First-principles data

Q: What does HSE06 + one-dimensional multiphonon theory give for the point defect Si_i in diamond cubic silicon (space group #227) (total magnetic moment 0 μB for q = +2 and 1 μB for q = +1) (remark: one charge is never the lowest (negative U); from an extrapolated curve; such values missed their lab check badly, and real capture can be far faster)?
A: The direct multiphonon electron capture cross-section at 150 K, charge state +2 is 3.6e-14 cm².